Q: What does DFT (LDA) give for PbZrO3 (P4mm) (remark: doubtful: it includes the strain energy of another functional's geometry)?
A: The ΔE_f is -2.79 eV/atom.

Task: estimate the DFT-PBEsol result for trigonal Li2MnN2 (P-3m1, trigonal) (-1.5% uniaxial strain along [1-100]).
Answer: highest spin moment of any atom 2.467 Bohr magnetons, elastic strain energy 1.827 meV atom⁻¹ and σ (uniaxial, tension positive) -4.740 GPa